Simulation summary

Formula & Space group & Case & Functional & Remark & Fault energy [mJ/m²] \\
\hline
ZnO & P63mc & I2 stacking fault on (0001), with 2×10²⁰ free holes per cm³ & PBEsol on r2SCAN geometries & not checked against measurements & 53.2 \\
BAs & F-43m & shifted (110) APB & HSE06 on r2SCAN geometries & not checked against measurements & 1542 \\
Ru & P63/mmc & I_1 stacking fault on (0001), stretched by 3% perpendicular to the plane, with the work term for that constant stress included & PBEsol on r2SCAN geometries & not checked against measurements & 280 \\
ZnTe & F-43m & intrinsic stacking fault on (111), with 2×10²⁰ free electrons per cm³ & LDA on r2SCAN geometries & not checked against measurements & 24.5 \\
ZnS & F-43m & intrinsic-type stacking fault on the (111) plane, hole concentration 10×10²⁰ cm⁻³ & PBEsol on r2SCAN geometries & not checked against measurements & 13.9 \\
AlN & P63mc & IDB* inversion domain boundary on (10-10), in-plane biaxial strain of −2% (negative = compressive) & PBEsol on r2SCAN geometries & not checked against measurements & 310 \\
intrinsic SF on (111) in a disordered face-centred cubic Ag0.917Sn0.083 alloy & - & without solute segregation & PBEsol on r2SCAN geometries & the same calculation in r2SCAN missed its lab check & -3.6 \\
GaP & F-43m & coherent (111) twin boundary, rotational twin, free-hole concentration 10×10²⁰ cm⁻³ & r2SCAN meta-GGA & not checked against measurements & 20.6 \\
Sc & P63/mmc & coherent (10-12) twin boundary & r2SCAN meta-GGA & not checked against measurements & 148 \\
Ge & Fd-3m & (111) lamella of four hexagonal-stacked layers, for the pair of bounding faces & PBEsol on r2SCAN geometries & not checked against measurements & 146 \\
Zr & P63/mmc & I_1 stacking fault on (0001), ε_zz = −3% (z ∥ plane normal), enthalpy at the corresponding fixed σ_zz & LDA on r2SCAN geometries & not checked against measurements & 153 \\
WSi2 & I4/mmm & stacking fault with (110) as the fault plane, R = 1/4[1-11] & r2SCAN meta-GGA & this method missed its lab check & 518 \\
Os & P63/mmc & coherent (10-11) twin boundary & r2SCAN meta-GGA & not checked against measurements & 785 \\
AlAs & F-43m & intrinsic stacking fault on (111), with 10×10²⁰ free electrons per cm³ & HSE06 on r2SCAN geometries & not checked against measurements & 51.7 \\
SiC & F-43m & antiphase boundary on (110), after sliding sideways from the ideal structure, with 2×10²⁰ free electrons per cm³ & PBEsol on r2SCAN geometries & not checked against measurements & 2012 \\
CdSe & F-43m & (111) lamella of four hexagonal-stacked layers, for the pair of bounding faces & LDA on r2SCAN geometries & not checked against measurements & 12.2 \\
InP & F-43m & coherent (111) twin boundary, rotation twin, stretched equally by 2% along both in-plane directions & r2SCAN meta-GGA & not checked against measurements & 13.1 \\
Al & Fm-3m & intrinsic-type stacking fault on the (111) plane, in-plane biaxial strain of −2% (negative = compressive) & RPBE on r2SCAN geometries & not checked against measurements & 119 \\
the intrinsic stacking fault on (111) in a random fcc Al0.917Ge0.083 alloy & - & without segregation & PBEsol on r2SCAN geometries & the same calculation in r2SCAN missed its lab check & 95.7 \\
intrinsic SF on (111) in a disordered face-centred cubic Al0.917Cu0.083 alloy & - & without solute segregation & PBEsol on r2SCAN geometries & the same calculation in r2SCAN missed its lab check & 166 \\
Be & P63/mmc & coherent (10-11) twin boundary & LDA on r2SCAN geometries & not checked against measurements & 475 \\
AlP & F-43m & (112) APB, with a lateral rigid-body shift off the ideal structure, averaged over both inequivalent boundaries & PBEsol on r2SCAN geometries & not checked against measurements; the two boundaries charge each other, so it depends on their spacing & 1303 \\
Ni3Ga & Pm-3m & (111) APB, R = 1/2[1-10], after in-plane sliding away from the ideal structure & LDA on r2SCAN geometries & the same calculation in r2SCAN missed its lab check & 72.8 \\
MoSi2 & I4/mmm & stacking fault with (110) as the fault plane, R = 1/4[1-11], strain along the fault normal ε = +3%, incl. work against the constant normal stress & r2SCAN meta-GGA & this method missed its lab check & 407 \\